Sn3P4 (C2/m) by r²SCAN => ρλ figure of merit along the worst transport axis 99.6 ×10⁻¹⁶ Ω m²
Zr4Co3Rh (R-3m) by r²SCAN => ρλ figure of merit along the worst transport axis 14.2 ×10⁻¹⁶ Ω m², transport spin polarization 28 %